Calculated properties

Formula; Space group; System; Functional; Result
Cd2SnO4; Pbam; +2.4% biaxial strain in the (100) plane, other dimensions held; evGW@r2SCAN; calculated electronic band gap 1.68 eV
SrPt3In2; P6/mmm; -; PBEsol; frequency of the lowest Γ-point optical mode (negative values denote imaginary frequencies) -52.39 cm^-1